Simulation summary

Ag2InSnSb2 (Cm) was studied in r2SCAN meta-GGA (remark: doubtful), where its energy of mixing from AgInSb and AgSnSb in the Ima2 structure equals -3.119 meV/atom.